First-principles data

- Co$_2$SbTe$_3$ [No. 6]: DFT (r2SCAN) V$_{zz}$ at the Sb nucleus 29.3 ×10²¹ V/m², η of the EFG at Sb 0.08, Sb quadrupolar coupling magnitude 384 MHz, highest NQR transition frequency for Sb 115 MHz